HSE06 gives the (110) surface of HfTiAg2 (P4mm) (9.4 Å film) a density of states within about 0.2 eV of the Fermi level of 0.526 states/eV per atom. HSE06 predicts that the Lu(Sc) defect in LiScPdGe (F-43m, No. 216) (12.5% Lu-doped) has a lattice constant a of 6.276 Å, a mean distance from the doped site to its 8 nearest neighbours of 2.769 Å and a change in volume per atom of 0.999 %.